[rev-vdW-DF2//r²SCAN+rVV10] (0001) surface of β-Si3N4 terminated by NH2 (6.0 nm⁻²) and NH (6.0 nm⁻²), etch step (*N)2(*NH)GeF + HCl(g) → (*N)2GeClF···*NH2 (HCl adding across the Ge-N back bond (to *NH); Ge in place of the reacting Si atom), 1.50 nm² cell (remark: r2SCAN+rVV10 missed its lab check on barriers; a higher saddle may lie on the way; a proton is already shared or passed in the adsorbed state): E(TS) − E(adsorbed reactants) = 1.25 eV